Simulation summary

1. bare (0001)-oriented ruthenium surface, ordered monolayer of the thiol C6H5F9S (R-SH → RS* + ½ H2, R = 1H,1H,2H,2H-perfluorohexyl), 2.65 molecules per square nanometre, with 1 in the computational cell: BEEF-vdW on rev-vdW-DF2 geometries (remark: not checked against measurements) monolayer formation energy per molecule from the uncoated substrate and the vapor (negative values favorable) -2.28 eV, φ (uncoated substrate) 5.24 eV
2. CoSi(100) slab with one Sc atom substituted at the Co site 0.1 Å below its Co/Si-terminated surface, Sc moves off-site on relaxation: BEEF-vdW on rescaled rev-vdW-DF2 geometries (remark: the same calculation in rev-vdW-DF2 missed its lab check on pure metals; the clean slab may be magnetic) Sc_Co defect formation energy (μ_Sc from solid Sc, μ_Co from ferromagnetic bulk Co) -0.34 eV
3. amorphous In-Ga oxide (In:Ga = 1:1), O atom (bonded to 2 In and 2 Ga at 1.99 to 2.23 Å), defect-free, quenched sample 7: r2SCAN with semicore states (remark: such values missed their lab check; a learned potential made the glass) C_Q (e²qQ/h) of ¹⁷O 1.97 MHz
4. bare Cu(111), Co atom (in C5H5Co; bonded to 5 C, and to 3 Cu of the surface) of the adsorbed product of the step Co(C5H5)(CO)* → Co(C5H5)* + CO* (earlier: CoCp(CO)2 dissociates at its bond to CO), coverage 1.14 per nm²: PBEsol ΔSCF on r2SCAN+rVV10 geometries (remark: not checked against measurements; may be in another magnetic state; the product may have lower forms; less sure for a transition metal in a compound) core-level Co 2p3/2 binding-energy shift (relative to Co bonded to 7 C in gaseous CoCp(CO)2, after adding the adsorbate-free surface's work function) -3.73 eV
5. bare m-HfO₂(-111), band of the rock of CH3 bonded to Si (the 3rd highest in wavenumber of 3 such; one mode per cell) at the reacting site after the step SiMe3(NMe2) → SiMe3* + NMe2*, cell area 1.3 nm²: r2SCAN+rVV10 (remark: such values missed their lab check in r2SCAN+rVV10; the product may have lower forms) harmonic vibrational wavenumber ν̃ 656 cm⁻¹, ω_harm (D in place of H) 494 cm⁻¹
6. adsorbed NH₂NH on Mo(321) with preadsorbed N(CH₃)₂ at 3.6 per nm², surface cell area 1.11 nm²: r2SCAN+rVV10//rev-vdW-DF2 (remark: the same calculation in rev-vdW-DF2 missed its lab check on clean surfaces) formation energy w.r.t. NH₃(g) + H₂(g) 0.08 eV, E_ads − E_ads(clean surface), positive if weaker 0.43 eV
7. InMe3 adsorbed on zinc-blende ZnS(110), with one H2S for each top Zn, a third of them split into SH and H, coverage 0.82 per nm², intact: ωB97M-V//r2SCAN+rVV10 (remark: not checked against measurements) adsorption energy, defined as E(adsorbate/surface) − E(surface) − E(free adsorbate) -0.91 eV
8. Si(100)-(2×1), with one H on each dimer atom, etch step Br2(g) → Br (on a further Si and a further Si) + Br (on a further Si), with the surface's Si-Si parted (the first reaction of Br2 near the Si-Si back bond of (*Si)2SiBr2; once the site has reacted with 1 HBr), 1.18 nm² cell: rev-vdW-DF2//r2SCAN+rVV10 (remark: not checked against measurements) adsorption energy E_ads before reaction (negative = exothermic) -0.45 eV, reaction energy ΔEr (product relative to isolated reactants) -0.61 eV